Simulation summary

[r2SCAN] ordered In0.25Al0.75P (space group #215), Fe_i center, alloy with ordered site occupancies (remark: a lower state may be missing): Fe local moment for q = +1 (PAW sphere) = 2.61 μ_B, Fe local moment for q = 0 (PAW sphere) = 2.01 μ_B
[r2SCAN+rVV10] ordered Mg0.5Zn0.5Se (space group #115), Fe_i center, alloy with ordered site occupancies (remark: a lower state may be missing): Fe local moment for q = +1 (PAW sphere) = 2.83 μ_B, Fe local moment for q = 0 (PAW sphere) = 2.26 μ_B